Within GGA-PBEsol, tetragonal NiSrSi3 (space group I4mm) is found to have a density of 4.59 g/cm³, an energy above competing phases of -30 meV/atom and a states at Fermi level of 0.32 per eV per atom.

orthorhombic RhLaCa2 (space group Cmcm) was studied in r2SCAN with the coupling to phonons, where its Sommerfeld coefficient γ in r2SCAN, with any correction for spin-orbit coupling equals 4.27 mJ/(mol K²).

rhombohedral La2CF (space group R-3m) was studied in r²SCAN (remark: without scattering by electrons; metallic, and in good metals electrons carry most of the heat; the lattice part leaves out scattering by electrons, so may be too high), where its lattice thermal conductivity along a at 300 K by the Boltzmann equation in r2SCAN equals 6.67 W/(m K), its lattice thermal conductivity along b at 300 K by the Boltzmann equation in r2SCAN equals 6.67 W/(m K), its lattice thermal conductivity along c at 300 K by the Boltzmann equation in r2SCAN equals 1.69 W/(m K), its mean lattice thermal conductivity with one isotope of each element at 300 K by the Boltzmann equation in r2SCAN equals 5.02 W/(m K) and its lattice thermal conductivity in its best direction at 300 K by the Boltzmann equation in r2SCAN equals 6.67 W/(m K).

spinel Sc2ZnO4 was studied in r²SCAN, where its bulk modulus equals 165 GPa.

tetragonal AlZn2AgTe4 (space group I-42m) was studied in HSE06, where its calculated least direct gap equals 2.01 eV.

orthorhombic Tl2Hg4Na3 (space group Cccm) was studied in r²SCAN, where its magnetic moment equals 0.00 μB/atom.

Within r2SCAN+DMFT at 600 K with no U on the anions and a fixed double counting, paramagnetic, from the conductivity under 0.5 eV, α-MnAs (space group P63/mmc) (double counting: fixed, bands: r2scan, kelvin: 600, wavelength: 5000) is found to have a plasma energy of the conductivity under 0.5 eV by DMFT of 3.61 eV.

Within r²SCAN, orthorhombic InAgTeS (space group I212121) is found to have a shear modulus of 14 GPa and a Young's modulus of 38 GPa.

Within r2SCAN+U, CaCo2Tc2O8 (space group Imm2) (remark: the magnetic order is undecided) is found to have a magnetic moment of 0.31 μB/atom.

tetragonal MoCu2Se4 (space group I-42m) was studied in an optimally tuned hybrid (PBE-based, with a spin-orbit correction), where its calculated excess of the least direct gap over the band gap, by the optimally tuned hybrid equals 0.26 eV.

Within r2SCAN's bands fitted to HSE06's (with spin-orbit coupling), InSe (space group P63mc) (temperature: 600, bands: hse06, carriers: electrons, doping: 19) is found to have a band gap of the bands used, in HSE06 with spin-orbit coupling of 1.14 eV.

tetragonal In5CuSe8 (space group P-42m) was studied in r²SCAN, where its lattice thermal conductivity along a at 300 K by the Boltzmann equation in r2SCAN equals 3.72 W/(m K), its lattice thermal conductivity along b at 300 K by the Boltzmann equation in r2SCAN equals 3.72 W/(m K), its lattice thermal conductivity along c at 300 K by the Boltzmann equation in r2SCAN equals 3.26 W/(m K), its free path beyond which half of the heat is carried at 300 K by the Boltzmann equation in r2SCAN equals 75.1 nm, its mean lattice thermal conductivity with one isotope of each element at 300 K by the Boltzmann equation in r2SCAN equals 3.61 W/(m K) and its share of the heat-carrying phonons' scattering that is by four-phonon collisions at 300 K by the Boltzmann equation in r2SCAN equals 15.7 %.

Within r²SCAN, a (11-2)-oriented surface of monoclinic HgGeP2O8 (space group C2/m) is found to have a surface energy of 0.74 J/m2.

The (01-11) surface of Al3O3(PO4) (space group R3m) was studied in r²SCAN (remark: may be polar), where its surface energy equals 1.82 J/m2.

ottemannite ditin trisulfide was studied in r2SCAN, over all directions, where its electron effective mass equals 0.59 m_e.

Sr5Sb2O2 (space group Ima2) was studied in r2SCAN+rVV10, where its density-of-states mass of the electrons equals 0.71 mₑ, its density-of-states mass of the holes equals 1.10 mₑ, its electrons' least distance to the next band, among the states near their edge equals 0.00 eV, its electron mass in the lightest direction equals 0.38 mₑ, its electron mass in the heaviest direction equals 0.50 mₑ and its distance from the electrons' edge to the other spin's equals 0.00 eV.

Within r²SCAN, monoclinic TiMnCa2O6 (space group P21/c) (remark: without scattering by spins) is found to have a lattice thermal conductivity along a at 300 K by the Boltzmann equation in r2SCAN of 6.71 W/(m K), a lattice thermal conductivity along b at 300 K by the Boltzmann equation in r2SCAN of 6.61 W/(m K), a lattice thermal conductivity along c at 300 K by the Boltzmann equation in r2SCAN of 7.02 W/(m K), a mean lattice thermal conductivity with one isotope of each element at 300 K by the Boltzmann equation in r2SCAN of 6.90 W/(m K) and a lattice thermal conductivity in its best direction at 300 K by the Boltzmann equation in r2SCAN of 7.31 W/(m K).

Within r²SCAN, tetragonal BeMgSe2 (space group I-42d) is found to have a magnetic moment of 0.00 μB/atom.

A (101)-oriented surface of tetragonal Cu4Rh (space group I4/m) was studied in r²SCAN, where its surface energy equals 1.94 J/m2.

CuCrO2 (space group R-3m) was studied in Boltzmann equation in r2SCAN+U, where its share of the lattice thermal conductivity that is tunnelling between modes at 300 K by the Boltzmann equation in r2SCAN+U equals 0.22 % and its mean width of the phonons, as a share of their frequency, at 300 K by the Boltzmann equation in r2SCAN+U equals 0.92 %.

Within r²SCAN, a (001)-oriented surface of orthorhombic Fe2Sr3O5 (space group Immm) is found to have a surface energy of 0.71 J/m2.

Within HSE06, with r2SCAN's spin-orbit correction, orthorhombic AlYN2 (space group Pna21) is found to have a calculated band gap in the photodiode of 3.53 eV.

Within phonons alone in r2SCAN, at 300 K, rhombohedral Mg7Nd2 (space group R-3m) is found to have a mean free path of electrons at 300 K in r2SCAN of 3.2 nm.

beta-gallia (space group C2/m) was studied in r2SCAN0, where its calculated least direct gap equals 5.57 eV, its density equals 6.05 g/cm³ and its energy above competing phases equals -337 meV/atom. When it is measured, the smallest direct gap is 4.9 eV (β, ARPES) and the density is 5.88 g/cm³ (β, X-ray density).

rhombohedral InScTe3 (space group R3m) was studied in DD-RSH-CAM with spin-orbit coupling, where its calculated band gap equals 1.07 eV.

monoclinic Zn2Li3SbO6 (space group C2/m) was studied in r2SCANh, where its calculated least direct gap equals 4.57 eV, its calculated band gap with spin-orbit coupling equals 4.41 eV, its density equals 5.37 g/cm³ and its energy above competing phases equals 12 meV/atom.

Within r2SCAN+rVV10, tetragonal GaCdAgTe3 (space group I-42d) (temperature: 300) is found to have a lattice thermal conductivity in its best direction at 300 K by the Boltzmann equation in r2SCAN of 1.63 W/(m K), a mean lattice thermal conductivity with one isotope of each element at 300 K by the Boltzmann equation in r2SCAN of 1.56 W/(m K), a share of the heat-carrying phonons' scattering that is by four-phonon collisions at 300 K by the Boltzmann equation in r2SCAN of 21.6 %, a free path beyond which half of the heat is carried at 300 K by the Boltzmann equation in r2SCAN of 101.7 nm, a lattice thermal conductivity along a at 300 K by the Boltzmann equation in r2SCAN of 1.63 W/(m K) and a lattice thermal conductivity along b at 300 K by the Boltzmann equation in r2SCAN of 1.63 W/(m K).

monoclinic SbAs3Te6 (space group P21/m) was studied in r2SCAN+rVV10, where its density equals 5.90 g/cm³, its energy above competing phases equals 31 meV/atom and its cohesive energy equals 2.71 eV/atom.

Within harmonic phonons (r2SCAN+U, with PBEsol+U's Born charges), fresnoite-type V3Rb2O8 is found to have a lowest optical phonon at Γ (negative if imaginary) by r2SCAN+U of 35 cm⁻¹, a mean phonon frequency by r2SCAN+U of 361 cm⁻¹, a zero-point energy by r2SCAN+U of 67.2 meV per atom, a top of the phonon spectrum by r2SCAN+U of 1051 cm⁻¹, a root-mean-square displacement of O along one axis at 0 K by r2SCAN+U of 0.0691 Å and a mean force constant of O by r2SCAN+U of 252 N/m.

orthorhombic ZrSc2N2 (space group Immm) was studied in phonons alone in r2SCAN, at 300 K, where its mean free path of electrons at 300 K in r2SCAN, with any correction for spin-orbit coupling equals 5.1 nm and its phonon-limited resistivity at 300 K in r2SCAN, with any correction for spin-orbit coupling equals 27.56 μΩ cm.

Hf2PbC (space group P63/mmc) was studied in r²SCAN, where its phonon-limited resistivity at 300 K along the best direction in r2SCAN equals 12.36 μΩ cm.

A (102)-oriented surface of tetragonal ordered Hg0.5Zn0.5Te (space group I-42d) was studied in r2SCAN+rVV10, where its surface energy equals 0.34 J/m2.